compound  symmetry  system  functional  result
Sn2Te3  Pnma, No. 62  -  r²SCAN+rVV10  heat of formation -0.19 eV/atom
corundum-type Mg4Ta2O9  P-3c1  interstitial Co  r²SCAN, against HSE06's band edges  donor transition level below the conduction band minimum 0.56 eV; acceptor level position above Ev 5.39 eV; deepest defect level measured from the nearest band edge 2.55 eV